First-principles data

- Ruddlesden-Popper Ca4Sn3O10, stress-free: HSE06 on r2SCAN+rVV10 geometries (remark: not checked against measurements; the Ruddlesden-Popper cell can't hold tilts that may lower it) energy relative to 3 perovskite CaSnO3 + 1 rock-salt CaO 101.8 meV per formula unit
- Ba-doped m-ZrO2 (P21/c), 6.25 cat% Ba, with 3.12% compensating O vacancies, clamped to the polar phase's (001) plane at -2% biaxial strain, in its own lowest orientation, one quasi-random Zr30Ba2O62 cell: r2SCAN+rVV10 (remark: not checked against measurements) mean static permittivity (at fixed strain) 19.4, static permittivity normal to the film (at fixed strain, with its long axis along the film's normal and its twofold axis in the film's plane) 17.4, mean optical permittivity 4.89, lowest principal static permittivity (at fixed strain) 16.7, middle principal static permittivity (at fixed strain) 20.5, highest principal static permittivity (at fixed strain) 21.1
- GaN, Vac_N–Li_Ga pair, net spin 1 μB at charge 0 and 0 μB at charge -1, in a metastable form at charge -1: r2SCAN meta-GGA (remark: one charge is never the lowest (negative U); from an extrapolated curve; such values missed their lab check) relaxation energy (charge 0, from the geometry of charge -1) 0.73 eV, Huang Rhys factor (charge 0, from the geometry of charge -1) 30
- SiH2Cl2 on p(2×1)-O/W(110), 0.5 ML O in threefold hollows, coverage 0.88 per nm², reacted: split into SiH2Cl (on W) and Cl (on W), 1 Si-Cl bond opened: vdW-DF2 (remark: not checked against measurements; other products may be lower) reactive adsorption energy from the gas (negative if exothermic) -0.55 eV